Simulation summary

We ran r2SCAN+rVV10 on orthorhombic HgCd₂SeS₂ (#36) (at 300 K) and found that its phonon thermal conductivity along the a axis is 0.83 W/m·K, its κL along b is 0.91 W/m·K and its κph ∥ c is 1.0 W/m·K.
When K2SrP4O12 (I-4) (at 600 K) is calculated with r²SCAN, the phonon thermal conductivity along the a axis is 0.75 W/m·K, the κL along b is 0.75 W/m·K and the κph ∥ c is 0.59 W/m·K.
When trigonal Mn₂PdO₆ (manganese palladium oxide) (#162) (at 300 K) is calculated with r2SCAN+U+rVV10, the κph is 99 W/m·K, the lattice thermal conductivity without isotope scattering is 100 W/m·K, the lattice thermal conductivity of a polycrystal with 100 nm grains is 41 W/m·K, the lattice component of thermal diffusivity is 37 mm²/s, the isochoric volumetric heat capacity is 2.68 MJ/(m³ K) and the heat-capacity-weighted anharmonic phonon linewidth as a percentage of frequency is 0.28.
When orthorhombic calcium indium oxide (#62) (at 300 K) is calculated with r²SCAN, the κph is 3.4 W/m·K, the lattice thermal conductivity without isotope scattering is 3.4 W/m·K, the lattice thermal conductivity of a polycrystal with 100 nm grains is 2.7 W/m·K, the lattice component of thermal diffusivity is 1.3 mm²/s, the isochoric volumetric heat capacity is 2.69 MJ/(m³ K) and the heat-capacity-weighted anharmonic phonon linewidth as a percentage of frequency is 3.4.
We ran r2SCAN+rVV10 on monoclinic ZnSiP (#8) (at 300 K) and found that its phonon thermal conductivity along the a axis is 14 W/m·K, its κL along b is 19 W/m·K and its κph ∥ c is 3.2 W/m·K.
When monoclinic BaCu(SeO₃)₂ (#15) (at 300 K) is calculated with r²SCAN, the κph is 1.6 W/m·K, the lattice thermal conductivity without isotope scattering is 1.6 W/m·K, the lattice thermal conductivity of a polycrystal with 100 nm grains is 1.4 W/m·K, the lattice component of thermal diffusivity is 0.81 mm²/s, the isochoric volumetric heat capacity is 1.94 MJ/(m³ K) and the heat-capacity-weighted anharmonic phonon linewidth as a percentage of frequency is 3.6.
We ran r2SCAN+U on trigonal ZnMnIrO₆ (zinc manganese iridium oxide) (#163) (at 300 K) and found that its phonon thermal conductivity along the a axis is 10 W/m·K, its κL along b is 10 W/m·K and its κph ∥ c is 5.0 W/m·K.
We ran r²SCAN on HfTiO4 (P2/c) (at 300 K) and found that its phonon thermal conductivity along the a axis is 5.3 W/m·K, its κL along b is 3.6 W/m·K and its κph ∥ c is 5.9 W/m·K.
When Cu2B2Se3S (C2) (at 600 K) is calculated with r²SCAN, the phonon thermal conductivity along the a axis is 3.5 W/m·K, the κL along b is 3.3 W/m·K and the κph ∥ c is 3.3 W/m·K.
When PSe (C2/m) (at 600 K) is calculated with r2SCAN+rVV10, the phonon thermal conductivity along the a axis is 0.41 W/m·K, the κL along b is 5.6 W/m·K and the κph ∥ c is 0.47 W/m·K.
When tetragonal Cu₂InAlTe₄ (copper indium aluminum telluride) (#82) (at 300 K) is calculated with r2SCAN+rVV10, the κph is 8.3 W/m·K, the lattice thermal conductivity without isotope scattering is 8.4 W/m·K, the lattice thermal conductivity of a polycrystal with 100 nm grains is 3.5 W/m·K, the lattice component of thermal diffusivity is 6.0 mm²/s, the isochoric volumetric heat capacity is 1.39 MJ/(m³ K) and the heat-capacity-weighted anharmonic phonon linewidth as a percentage of frequency is 1.2.
When orthorhombic SiP (Cmc21) (at 600 K) is calculated with r2SCAN+rVV10, the phonon thermal conductivity along the a axis is 39 W/m·K, the κL along b is 14 W/m·K and the κph ∥ c is 1.5 W/m·K.
We ran r2SCAN+rVV10 on Mg5Te4Se (P3m1) (at 300 K) and found that its κph is 7.5 W/m·K, its lattice thermal conductivity without isotope scattering is 7.8 W/m·K, its lattice thermal conductivity of a polycrystal with 100 nm grains is 4.0 W/m·K, its lattice component of thermal diffusivity is 6.2 mm²/s, its isochoric volumetric heat capacity is 1.22 MJ/(m³ K) and its heat-capacity-weighted anharmonic phonon linewidth as a percentage of frequency is 1.1.
We ran r²SCAN on hexagonal FePt₃O₈ (iron platinum oxide) (#186) (at 300 K) and found that its κph is 19 W/m·K, its lattice thermal conductivity without isotope scattering is 20 W/m·K, its lattice thermal conductivity of a polycrystal with 100 nm grains is 8.4 W/m·K, its lattice component of thermal diffusivity is 7.5 mm²/s, its isochoric volumetric heat capacity is 2.59 MJ/(m³ K) and its heat-capacity-weighted anharmonic phonon linewidth as a percentage of frequency is 1.0.
When tetragonal tantalum tetratelluride (#130) (at 300 K) is calculated with r2SCAN+rVV10 (remark: metallic, and in good metals electrons carry most of the heat; the lattice part leaves out scattering by electrons, so may be too high), the κph is 3.7 W/m·K, the lattice thermal conductivity without isotope scattering is 3.7 W/m·K, the lattice thermal conductivity of a polycrystal with 100 nm grains is 2.1 W/m·K, the lattice component of thermal diffusivity is 2.7 mm²/s, the isochoric volumetric heat capacity is 1.36 MJ/(m³ K) and the heat-capacity-weighted anharmonic phonon linewidth as a percentage of frequency is 0.92.
When delta-strontium metasilicate (at 300 K) is calculated with r²SCAN, the κph is 2.4 W/m·K, the lattice thermal conductivity without isotope scattering is 2.4 W/m·K, the lattice thermal conductivity of a polycrystal with 100 nm grains is 1.8 W/m·K, the lattice component of thermal diffusivity is 1.2 mm²/s, the isochoric volumetric heat capacity is 2.03 MJ/(m³ K) and the heat-capacity-weighted anharmonic phonon linewidth as a percentage of frequency is 2.2.